Calculated properties

Formula  Symmetry  Functional  Rigidity modulus [GPa]  Young's modulus (Y) [GPa]
K2 O6 S2  P321  r2SCAN  10  25
Cu3 Fe4 Nd1 O12  Im-3  r2SCAN+U  103  266
CsBeAsO4  Pna21  r2SCAN  31  79
C2 Nb1 Ta1  R-3m  r2SCAN  224  547